First-principles data

| Formula | Functional | Remark | Thermodynamic energy threshold E_thr at 0 K [eV] |
|---|---|---|---|
| dissociative ionization of gaseous SiHBr into SiH + Br⁺ + 2 e⁻ by electron impact | r2SCAN-D4//ωB97X-D3(BJ) | not checked against measurements | 15.59 |